First-principles data

| Formula | Space group | System | Theory | Remark | Result |
|---|---|---|---|---|---|
| Mo(CH2CHCH2)3* on Mo(110) | - | - | rev-vdW-DF2 | - | minimum Mo(ads)-Mo(surf) bond distance 2.45 Å; minimum bond length from adsorbed-species carbon to surface molybdenum 2.20 Å; minimum bond length from adsorbed-species hydrogen to surface molybdenum 2.02 Å; longest C–H bond in the adsorbed species 1.15 Å; longest Mo–C bond in the adsorbed species 2.40 Å; largest C-C bond length inside the adsorbate 1.51 Å |
| W(110)-mediated dissociation WO((CH3)3CN)_ad → W((CH3)3CN)_ad + O_ad | - | - | harmonic transition-state theory on optB88-vdW//rev-vdW-DF2 | the same calculation in rev-vdW-DF2 missed its lab check on barriers; the saddle has no imaginary mode on a rigid slab; the barrier may be too low, as DFT didn't follow the whole path | log₁₀ of the forward rate constant kf (s⁻¹) at 200 °C 1.0; log₁₀ of the forward rate constant kf (s⁻¹) at 300 °C 3.0; log₁₀ of the forward rate constant kf (s⁻¹) at 400 °C 4.4 |
| InGaZnO4 in a low-density amorphous state at 5.53 g/cm³ | - | O atom (bonded to 1 In, 1 Ga and 1 Zn; 3.41 Å from the defect) at interstitial H (charge -1; as a hydroxyl; nearest metals Ga at 2.3 Å, Zn at 2.6 Å, In at 2.8 Å, In at 2.8 Å and Zn at 2.9 Å) | LAK on r2SCAN geometries | such values missed their lab check; a learned potential made the glass; it may ionize in a larger cell; metals trap two of the electrons, and in HSE06 such forms are almost never as stable as charge +1; includes a lasting rearrangement of the glass | ¹⁷O quadrupolar coupling constant C_Q 5.60 MHz |
| Sn(NMe2)4 adsorbed on fluorinated β-Ga2O3(010), with 2.9 terminal F and 8.7 bridging F per nm² | - | coverage 0.73 × 10¹⁴ cm⁻², molecular state | r2SCAN+rVV10 | not checked against measurements; the surface is metastable, as it has a lower form | adsorption energy, defined as E(adsorbate/surface) − E(surface) − E(free adsorbate) -3.94 eV |
| Rh | Fm-3m | off-center substitutional B at the Rh site | LAK + defect scattering theory | - | residual resistivity increase per at.% of defects, dilute limit 3.51 μΩ cm per at.% |
| Co_Al substitution at the Σ3 (112)[1-10] STGB in CsCl-type RuAl | - | 4.59 solutes per nm² of boundary | r2SCAN + Landauer transport | this method missed its lab check on pure metals' clean boundaries; what a magnetic solute adds depends strongly on the functional; may not be converged | specific resistance for spin-up electrons 1.94 fΩ m²; spin-down areal resistance 2.52 fΩ m² |
| non-crystalline Ga-Zn oxide of metal composition Ga:Zn = 5:1 | - | Ga atom (with a share of the trapped electrons; neighbours O at 1.91, 1.93 and 1.93 Å; nearest metal Zn at 2.54 Å; 1.61 Å from the defect) at an O vacancy (charge 0; the missing O was bonded to 2 Ga and 2 Zn; nearest metals Zn at 1.6 Å, Ga at 1.6 Å, Zn at 2.2 Å, Ga at 2.3 Å and Ga at 3.2 Å) | r²SCAN | such values missed their lab check; a learned potential made the glass | ⁷¹Ga QCC (C_Q) -21.6 MHz; electric field gradient asymmetry parameter 0.83 |
| clean Co(0001) surface | - | reaction HfCl4 → HfCl3* + Cl* at a full inhibitor layer of butanethiol (bound by BuSH → C4H9S* + ½ H2; 6.1 per nm²), 1.47 nm² supercell, gas pressure 10 Pa | transition-state theory on optB88-vdW//r2SCAN+rVV10 | not checked against measurements; an inhibitor lifts off the surface, over an unknown barrier; from a constrained structure, not a true saddle; includes a rearrangement of the surface; the final products' energy is unknown; with estimated vibrations | log10(r_net / s⁻¹) per site at 150 °C, competing reactions neglected -24.9; log10(r_net / s⁻¹) per site at 250 °C, competing reactions neglected -20.2; log10(r_net / s⁻¹) per site at 350 °C, competing reactions neglected -17.1 |
| solid C12H32GeN4 (SMILES CC(C)[NH][Ge]([NH]C(C)C)([NH]C(C)C)[NH]C(C)C) | - | molecular crystal, space group C2, 1 formula unit per primitive cell, hypothetical packing copied from the Si analogue | PBE0-D4//rev-vdW-DF2 | the same calculation in rev-vdW-DF2 missed its lab check on differences between like compounds | electronic sublimation energy (no vibrational corrections) 118.6 kJ/mol; approximate solid-to-gas enthalpy change at 298 K (static energy change − 2RT) 113.7 kJ/mol; dispersion component (D4) of the static energy of sublimation 114.6 kJ/mol |
| dissociation of adsorbed CH3C(C)CCH3 into adsorbed CH3C(C)CCH2 and H on Ru(0001) | - | - | RPBE//rev-vdW-DF2 | - | reaction barrier measured from the adsorbed reactant 0.42 eV |
| reaction vtms* → Si(CH3)2(CHCH2)* + CH3* on Al-terminated θ-CuAl2(001) | - | vtms: vinyltrimethylsilane, SiC5H12 | harmonic transition-state theory on rev-vdW-DF2 | this method missed its lab check on barriers | log₁₀ of the forward rate constant kf (s⁻¹) at 200 °C -4.9; log₁₀ of the forward rate constant kf (s⁻¹) at 300 °C -1.9; log₁₀ of the forward rate constant kf (s⁻¹) at 400 °C 0.3; log₁₀(k_−1/s⁻¹), reverse step, per site with θ = 1 for each reacting adsorbate, T = 300 °C -1.0; log10 γ at 300 °C, γ = reaction probability per gas-surface collision -7.4 |
| NiAl | Pm-3m | ledge along [1-10] on the (110)-oriented surface, 1 ML step without reconstruction, from vicinal (5 5 -1) (w_terrace = 14.3 Å), 2nd most stable step-edge termination at mid-range μ in PBEsol, CN_min = 7 (Ni), ΔN_Al = −0.5 per period referenced to bulk and terraces | GGA-PBEsol | - | step relaxation energy per period (unrelaxed minus relaxed) 249 meV; excess broken bonds over the flat terrace per repeat unit of the step edge (bond length ≤ 2.98 Å) 4; periodicity L along the step direction 4.05 Å; height of the surface step 2.02 Å |
| Si(100) (2×1) reconstructed surface with every dimer atom capped by one H | - | reaction Si-H* + Mo(C6H6)2 → Si-Mo(C6H6)(C6H6·H)*, 1.18 nm² supercell, gas pressure 10 Pa | transition-state theory on r2SCAN+rVV10 | this method missed its lab check on sticking probabilities; a lower path may exist; with estimated vibrations | log10 of the prefactor of the reaction from the adsorbed state in s⁻¹ at 250 °C 13.3; base-10 logarithm of the unimolecular rate constant from the adsorbed state in s⁻¹ at 250 °C -7.2 |
| OH-terminated amorphous SiO2 (4.1 OH nm⁻²) | - | reaction O-[C8H11O2Si]* + HfCl4 → O-HfCl3* + [C8H11O2Si]Cl at a full inhibitor layer of trimethoxy(phenyl)silane (bound by SiPh(OMe)3 + H* → SiC8H11O2* + CH4O; 2.1 per nm²), 1.45 nm² supercell, gas pressure 10 Pa | transition-state theory on ωB97M-V//r2SCAN+rVV10 | not checked against measurements; one patch of a glass that a learned potential made; the slab has a lower form; with estimated vibrations | log10(r_net / s⁻¹) per site at 150 °C, competing reactions neglected -17.6; log10(r_net / s⁻¹) per site at 250 °C, competing reactions neglected -11.8; log10(r_net / s⁻¹) per site at 350 °C, competing reactions neglected -9.1 |
| gas-phase dissociation MoH2F⁺ (rearranged) → MoH2⁺ (rearranged) + F | - | - | ωB97M-V//ωB97X-D3(BJ) | not checked against measurements | energy change on dissociation at 0 K 4.10 eV |
| clean Cu(111) surface | - | Al atom (bonded to 2 C and Cl, and to 3 Cu of the surface) of intact adsorbed AlMe2Cl, at a coverage of 1.14/nm² | RPBE ΔSCF on r2SCAN+rVV10 geometries | not checked against measurements | Al 2p3/2 XPS chemical shift vs. gas-phase Al(CH3)2Cl (its Al bonded to 2 C and Cl), corrected by adding the work function of the surface without the adsorbate -3.12 eV |
| TiF4 adsorbed on the bare (111) facet of Ir | - | coverage 0.98 × 10¹⁴ cm⁻², molecular state | r2SCAN+rVV10 | - | min. d(Ti–Ir), adsorbate Ti to surface Ir 2.48 Å; min. d(F–Ir), adsorbate F to surface Ir 2.12 Å; largest Δd(Ti-F) on adsorption 0.225 Å |
| isolated neutral Mn–Ag atom pair | - | collision treated classically, repulsive wall only, lowest state found, as a function of relative translational energy | scalar-relativistic r2SCAN | not checked against measurements | cross section for momentum transfer at an energy of 100 eV 4.10 Å²; cross section for momentum transfer at an energy of 300 eV 2.51 Å²; cross section for momentum transfer at an energy of 1000 eV 1.39 Å²; cross section for momentum transfer at an energy of 3000 eV 0.744 Å² |
| α-Al2O3 | - | interstitial Au atom, N↑ − N↓ equivalent to 1 μB at q = +2 and 0 μB at q = +1 | r²SCAN | the same atoms are lower as another defect; it has rearranged away from the named sites; such values missed their lab check | photoluminescence linewidth at 0 K for recombination of a conduction-band electron with the defect in charge state +2 0.59 eV; emission FWHM at 0 K for hole capture in charge state +1 0.53 eV |
| loss of F⁻ from CH2FCF2 on gas-phase electron attachment to leave neutral CH2FCF | - | parent molecule: 1,1,2-trifluoroethyl radical | ωB97M-V//ωB97X-D3(BJ) | not checked against measurements | 0 K thermochemical threshold energy 1.19 eV |
| beta-Si3N4 | P63/m | Ga on Si's site, in its lowest form at each charge | DD-r2SCAN | not checked against measurements | relaxation volume in charge state -1 with the Fermi level at the valence band maximum 6.5 Å³; defect relaxation volume in charge state -1 at EF = E_CBM 4.3 Å³; change in formation energy per unit tensile biaxial strain in the (001) plane for charge state -1 with the Fermi level at the valence band maximum -154 meV/%; strain derivative of the defect formation energy for uniaxial stress along [100] (tensile strain positive), charge state -1, EF at the VBM, minimum over defect orientations -57 meV/%; strain coefficient of the formation energy (tension positive) for uniaxial loading along [100] with free lateral relaxation, most positive over orientations, charge -1, Fermi level at EV -24 meV/% |
| MeOH adsorbed on hydroxylated monoclinic HfO2(-111), with 2.3 terminal OH and 2.3 bridging OH per nm² | - | coverage 0.76 per nm², intact | r2SCAN+rVV10 | - | adsorbate charge state from Bader charge analysis (net charge, electron gain negative) 0.01 e; vacuum level shift ΔE_vac due to adsorption -0.34 eV |
| TiCpCl2 adsorbed on Si-terminated C54-TiSi2(111) | - | - | r2SCAN+rVV10//rev-vdW-DF2 | the same calculation in rev-vdW-DF2 missed its lab check | ΔEf [Ti(s), CH4(g), HCl(g), H2(g) reference] 1.74 eV |
| peroxy linkage formed by self-trapped holes (charge state +2) in an amorphous oxide of In and Zn in the atomic ratio 2:1 | - | on atoms within a few Å of an O site at the top of the valence band, originally bonded to Zn at 1.90 Å, Zn at 2.06 Å, In at 2.19 Å, In at 2.34 Å, Fermi level at the conduction band minimum, against the perfect film | r²SCAN | a learned potential made the glass; not checked against measurements, and a related check on crystals missed; one site in one model | defect formation energy, q = +2 1.73 eV |